Simulation summary

At the PBEsol level, the TlBiSeTe(112̄0) surface (#160) (slab thickness = 4.4 Å) shows an ionization energy of 4.78 eV.
According to LDA, an ultrathin sheet of Sn₃S₂Se₄ (#12) (number of layers: 1) has an ionization energy of 6.32 eV.
According to r2SCAN, the MgHfN₂(110) surface (#122) (slab thickness = 8.6 Å) has an ionization energy of 4.07 eV.
At the PBE level, a sheet of CdCl2 (R-3m) (4 layers) shows an ionization energy of 7.94 eV.